Task: estimate the SevenNet-0 (machine-learned potential) result for Rb₂HfI₂Cl₄ (#139).
Answer: highest Γ-point phonon frequency of the simulation cell 296.8 cm^-1

Q: What does GGA-PBEsol give for Li₃NbTe₄ (#215)?
A: The highest Γ-point phonon frequency of the simulation cell is 377.4 cm^-1 and the Hill-averaged Poisson ratio is 0.342.

Q: What does GGA-PBEsol give for ScAlN2 (P4/mmm)?
A: The highest Γ-point phonon frequency of the simulation cell is 630.4 cm^-1 and the mixing energy relative to ScN and AlN in the Fm3̄m structure is 190.7 meV per atom.

Q: What does GGA-PBE give for ZnCdO₂ (#115)?
A: The highest Γ-point phonon frequency of the simulation cell is 476.5 cm^-1 and the mixing energy relative to ZnO and CdO in the F4̄3m structure is 22.82 meV per atom.

Task: estimate the PET-OMat-S (machine-learned potential) result for Ge₂BiSb₃Se₈ (#8).
Answer: highest Γ-point phonon frequency of the simulation cell 217.8 cm^-1

Task: estimate the PET-OMat-S (machine-learned potential) result for SnGeBi₂Sb₂Te₈ (#3).
Answer: highest Γ-point phonon frequency of the simulation cell 148.9 cm^-1

Task: estimate the PET-OMat-S (machine-learned potential) result for Na₆Mn₂C₂AsPO₁₄ (#6).
Answer: highest Γ-point phonon frequency of the simulation cell 1487 cm^-1 and mixing energy relative to Na₃MnCPO₇ and Na₃MnCAsO₇ in the P21/m structure 1.842 meV per atom

Task: estimate the PET-OMat-S (machine-learned potential) result for SnSi7 (P-43m).
Answer: highest Γ-point phonon frequency of the simulation cell 474.1 cm^-1 and ΔE_mix vs. Fd3̄m Si and Fd3̄m Sn 78.12 meV per atom

Q: What does PET-OMAD-S (machine-learned potential) give for Sn₂Ge₅C (#6)?
A: The highest Γ-point phonon frequency of the simulation cell is 620.3 cm^-1.

Q: What does GGA-PBEsol give for SrPbHfTiO₆ (#82)?
A: The highest Γ-point phonon frequency of the simulation cell is 805.8 cm^-1.

Q: What does GFN1-xTB (tight binding) give for Pb₄TeSe₃ (#221)?
A: The highest Γ-point phonon frequency of the simulation cell is 111.1 cm^-1 and the mixing energy relative to PbSe and PbTe in the Fm3̄m structure is 33.23 meV per atom.

Task: estimate the GGA-PBEsol result for KLiIBr (Cm).
Answer: highest Γ-point phonon frequency of the simulation cell 246.4 cm^-1

Q: What does GGA-PBE give for Sr₂SeS (#123)?
A: The highest Γ-point phonon frequency of the simulation cell is 177.6 cm^-1 and the mixing energy relative to SrS and SrSe in the Fm3̄m structure is 14.32 meV per atom.

Q: What does r2SCAN+D3(BJ) give for Hf₃SnS₈ (#164)?
A: The highest Γ-point phonon frequency of the simulation cell is 338.2 cm^-1 and the mixing energy relative to HfS₂ and SnS₂ in the P3̄m1 structure is 46.26 meV per atom.

Q: What does GFN1-xTB (tight binding) give for Ni8SnGeSi6 (Amm2) (remark: doubtful: it relaxed to a cell whose proportions differ from the given one's by over 8%)?
A: The highest Γ-point phonon frequency of the simulation cell is 309.4 cm^-1.

Q: What does SevenNet-l3i5+D3(BJ) (machine-learned potential) give for Sr₂HfZrO₆ (#87)?
A: The highest Γ-point phonon frequency of the simulation cell is 810.6 cm^-1.

Task: estimate the GGA-PBEsol result for Si2SnGe (P-4m2).
Answer: highest Γ-point phonon frequency of the simulation cell 375.0 cm^-1 and mixing energy relative to SiSn and SiGe in the F4̄3m structure 34.20 meV per atom

Task: estimate the PET-MAD-S 1.6 (machine-learned potential) result for a sheet of HfNb3S8.
Answer: highest Γ-point phonon frequency of the simulation cell 366.8 cm^-1

Q: What does SevenNet-0 (machine-learned potential) give for CaPbTi₂O₅S (#38)?
A: The highest Γ-point phonon frequency of the simulation cell is 803.4 cm^-1.

Task: estimate the PET-OMat-S (machine-learned potential) result for Se₃S₅ (#139).
Answer: highest Γ-point phonon frequency of the simulation cell 247.0 cm^-1

Q: What does GGA-PBEsol give for Ga₃AsN₂ (#36)?
A: The highest Γ-point phonon frequency of the simulation cell is 597.5 cm^-1 and the mixing energy relative to GaN and GaAs in the P63mc structure is 154.9 meV per atom.

Task: estimate the MACE-MPA-0 (machine-learned potential) result for an isolated sheet of MgSn₂GeO₄.
Answer: highest Γ-point phonon frequency of the simulation cell 525.0 cm^-1

Task: estimate the MACE-MPA-0 (machine-learned potential) result for Sc₂Cd₂InGaC₄ (#121).
Answer: highest Γ-point phonon frequency of the simulation cell 465.6 cm^-1

Q: What does MACE-MPA-0 (machine-learned potential) give for Cd4Te3Se (P-43m)?
A: The highest Γ-point phonon frequency of the simulation cell is 149.0 cm^-1 and the mixing energy relative to CdTe and CdSe in the F4̄3m structure is 10.93 meV per atom.

Task: estimate the SevenNet-l3i5+D3(BJ) (machine-learned potential) result for KNa₃Ta₂Nb₂O₁₂ (#115).
Answer: highest Γ-point phonon frequency of the simulation cell 927.0 cm^-1

Q: What does r²SCAN give for chalcopyrite cadmium silicon arsenide?
A: The highest Γ-point phonon frequency of the simulation cell is 385.2 cm^-1.

Task: estimate the LDA result for MgCdZn₂Se₂S₂ (#8) (remark: doubtful).
Answer: highest Γ-point phonon frequency of the simulation cell 329.9 cm^-1

Task: estimate the r²SCAN result for In₂Al₂As₃Sb (#38).
Answer: highest Γ-point phonon frequency of the simulation cell 344.1 cm^-1

Task: estimate the SevenNet-l3i5 (machine-learned potential) result for HfTi3S2O6 (C2/m).
Answer: highest Γ-point phonon frequency of the simulation cell 720.8 cm^-1

Task: estimate the GGA-PBE result for TiSiN₂S (#8).
Answer: highest Γ-point phonon frequency of the simulation cell 920.1 cm^-1 and hole eff. mass (directional harmonic avg.) 1.191 mₑ

Task: estimate the SevenNet-0 (machine-learned potential) result for Ta6AuSb (Pm-3).
Answer: highest Γ-point phonon frequency of the simulation cell 171.1 cm^-1

Task: estimate the PET-OMat-S (machine-learned potential) result for Sc₂Co₂SnSi (#42).
Answer: highest Γ-point phonon frequency of the simulation cell 268.2 cm^-1